crystal	space group	functional	result
AlCo4	I4/m	DFT-r2SCAN	bulk modulus 183 GPa
PtMn7N2	P4/mmm	DFT-r2SCAN	states at the Fermi level 0.50 per eV per atom
Sr2As6O11	P1	DFT-r2SCAN	elastic constant (C44) 14.3 GPa; elastic constant (C55) 16.4 GPa; elastic constant (C66) 31.2 GPa; elastic constant (C14) -4.7 GPa; elastic constant (C15) -10.6 GPa; elastic constant (C16) -0.5 GPa
NiAs-type chromium antimonide	-	DFT-r2SCAN	colour CIELAB (L*) 76; colour CIELAB (a*) -2; colour CIELAB (b*) 2; colour CIELAB (C*) 2